DFT results

At the r²SCAN level, Bi1 O6 Sr2 Y1 (Pn-3) shows a formation energy of -2.64 eV per atom.

According to r²SCAN, In1 Li1 Pd1 Rh1 (F-43m) has a formation energy of -0.52 eV per atom.

At the r²SCAN level, Fe6 Gd1 Sn6 (Cmcm) shows a formation energy of -0.07 eV per atom.

According to r²SCAN, CaGa3CmO7 (P21) has a formation energy of -2.61 eV per atom.

According to r²SCAN+rVV10, Na3 Sc3 Se8 U1 (R-3m) has a formation energy of -1.76 eV per atom.

According to r²SCAN+rVV10, Li1 Mg1 Rb1 Se2 (C2/m) has a formation energy of -1.48 eV per atom.

According to r²SCAN+rVV10, (H3O)Ga(H5O2)F5·2H2O (Pc) has a formation energy of -1.53 eV per atom.

At the r²SCAN+U level, F6 Ge1 Pu1 (R-3m) shows a formation energy of -3.10 eV per atom.

According to r²SCAN, Au1 S1 Sn2 (R-3m) has a formation energy of -0.21 eV per atom.

At the r²SCAN+rVV10 level, Cs2AgCmI6 (Fm-3m) shows a formation energy of -1.40 eV per atom.

According to r²SCAN, Sc2 Sn5 (Pmmn) has a formation energy of -0.39 eV per atom.

At the r²SCAN level, zinc pyroarsenate (C2/c) shows a formation energy of -1.48 eV per atom.

According to r²SCAN, B4 Mn1 U1 (Pbam) has a formation energy of -0.56 eV per atom.

According to r²SCAN, BaZn3(BO3)2F2 (P-3) has a formation energy of -2.54 eV per atom.

At the r²SCAN level, Al9 Rh2 Y3 (Immm) shows a formation energy of -0.72 eV per atom.

According to r²SCAN+U, Co3 Cs2 F8 (C2/m) has a formation energy of -2.54 eV per atom.

According to r²SCAN, Ce1 H5 Mn1 (Cmcm) has a formation energy of -0.38 eV per atom.

According to r²SCAN+rVV10, Ag1 Bi2 Cs5 (R-3m) has a formation energy of -0.49 eV per atom.

At the r²SCAN+rVV10 level, Sb3 Sn1 Zn2 (Cc) shows a formation energy of -0.03 eV per atom.

According to r²SCAN+rVV10, Bi2 Ca1 Cd1 Sr1 (Cmc21) has a formation energy of -0.82 eV per atom.

At the r²SCAN+rVV10 level, Cs1 H1 P1 (P1) shows a formation energy of -0.44 eV per atom.

At the r²SCAN level, Ga1 Rh2 Si1 Sr1 (P4/nmm) shows a formation energy of -0.86 eV per atom.

According to r²SCAN, Ni2RuZn (P4/mmm) has a formation energy of -0.04 eV per atom.

At the r²SCAN level, YMgCu (Cmcm) shows a formation energy of -0.18 eV per atom.

According to r²SCAN, Ba1 Cl2 F2 Sr1 (P4mm) has a formation energy of -3.61 eV per atom.

According to r²SCAN+rVV10, C7H7NO (P21/c) has a formation energy of -0.14 eV per atom.

According to r²SCAN, As1 C2 Ga1 Mn4 (P-6m2) has a formation energy of -0.10 eV per atom.

At the r²SCAN level, KSr4(BO3)3 (Ama2) shows a formation energy of -2.99 eV per atom.

At the r²SCAN level, Ga1 Li1 O8 S2 (C2/m) shows a formation energy of -1.73 eV per atom.

According to r²SCAN, YRhC2 (Amm2) has a formation energy of -0.43 eV per atom.

According to r²SCAN+U+rVV10, F4 Mn1 N2 (C2/m) has a formation energy of -1.66 eV per atom.

At the r²SCAN level, Np1 O8 Pu1 Sc2 (Cmmm) shows a formation energy of -3.45 eV per atom.